First-principles data

PBE predicts that a two-dimensional structure of ordered NbSe₁.₂₅S₀.₇₅ (remark: doubtful: it includes the strain energy of another functional's geometry) has an E_mix (reference: NbS₂ and NbSe₂ sheets of the same type) of -6.920 meV/atom.